Simulation summary

At the HSE06 level, a (11-20)-oriented surface of lanthanum gold arsenide LaAuAs (P3m1) (film thickness 8.8 Å) shows a work function φ of 4.16 eV.